Calculated properties

Crystal, Symmetry, Case, Theory, Work function φ [eV]
B2 Mo2 Ta1, P4/mbm, "(100) surface, 12.1-Å-thick slab", v2-sregTM, 4.5